[SevenNet-0 (machine-learned potential)] Li3LaPAs (P3m1): lowest optical phonon at the zone centre (negative if imaginary) = 93.04 cm⁻¹
[MACE-MPA-0 (machine-learned potential)] YAlN₂ (P4/mmm): bulk modulus = 169 GPa
[GFN1-xTB (tight binding)] Ge₃Si₃C (Cm): density of states within about 0.4 eV of the Fermi level = 0.096 states/eV per atom
[vdW-DF-C09] Sc3In2N5 (R-3m), -1% uniaxial strain along [0001]: hole mass (harmonic mean over directions) = 0.408 m_e
[GGA-PBEsol] Hf₃Zr₂N₅ (Immm), -1.5% uniaxial deformation along [010]: longest distance from Hf to its first shell of neighbours = 2.271 Å, mean transverse strain = 0.254 %
[GFN1-xTB (tight binding)] CuPt-ordered Ga₂PAs: lowest optical phonon at the zone centre (negative if imaginary) = 58.85 cm⁻¹
[r²SCAN+rVV10] TaSi₅Ge₆ (P4̄m2), at 4 GPa: calculated band gap = 0.0 eV
[PET-MAD-S 1.6 (machine-learned potential)] Ru4IrCu3Al6 (Amm2): volume = 13 Å³/atom